The point defect Cd(Ga) in GaAlO3 (R3c) (sublattice concentration 1/8) was studied in DFT-PBE, where its total spin moment m_s of the cell equals 1 Bohr magnetons and its maximum local spin moment equals 0.098 Bohr magnetons.
The point defect O(Cl) in Ba2PCl (R-3m) (dopant: O, 25%) was studied in DFT-PBEsol, where its total spin moment m_s of the cell equals 1 Bohr magnetons.
The point defect P(N) in NiN2O6 (Pa-3) (sublattice concentration 1/8) was studied in DFT (r2SCAN), where its total spin moment m_s of the cell equals 8 Bohr magnetons and its maximum local spin moment equals 1.696 Bohr magnetons.
The point defect F(i) (q = 0) in ordered LiTa0.5Nb0.5O3 (R3) (calculated in a cell of 40 atoms) was studied in DFT-PBE, where its total spin moment m_s of the cell equals 1 Bohr magnetons and its maximum local spin moment equals 0.086 Bohr magnetons.
The point defect In(W) in ordered W0.5Mo0.5Se1.5Te0.5 (P3m1) (sublattice concentration 1/4) was studied in PBE+D3(BJ) (remark: doubtful), where its total spin moment m_s of the cell equals 0.358 Bohr magnetons and its maximum local spin moment equals 0.050 Bohr magnetons.
Within DFT (LDA), the point defect Sn(Al) in ScAlO3 (R3c) (sublattice concentration 1/8) is found to have a total spin moment m_s of the cell of 0.999 Bohr magnetons and a maximum local spin moment of 0.260 Bohr magnetons.
Cu substituting for Zn in ScZnAlO4 (R3m) (1 in 4) was studied in DFT-PBE, where its total spin moment m_s of the cell equals 1 Bohr magnetons and its maximum local spin moment equals 0.621 Bohr magnetons.
Within DFT-PBEsol, the point defect Sb(Si) in alpha-cristobalite SiO2 (P4_32_12) (sublattice concentration 1/8) is found to have a total spin moment m_s of the cell of 1 Bohr magnetons and a maximum local spin moment of 0.212 Bohr magnetons.